DFT results

Calculations on the transition state of the gas-phase protolysis Zn(C2H5)2 + (CH3)3CNH2 → Zn((CH3)3CNH)(C2H5) + C2H6 (singlet path) with ωB97X-D3(BJ) yield a Zn···C separation in the bond undergoing cleavage of 2.27 Å, a Mayer bond order of the scissile zinc–carbon bond of 0.46, a H···N separation in the bond undergoing cleavage of 1.31 Å, a Mayer bond order of the scissile hydrogen–nitrogen bond of 0.39, a d(Zn–N) of the forming bond of 2.01 Å and a MBO of the forming Zn–N bond of 0.53.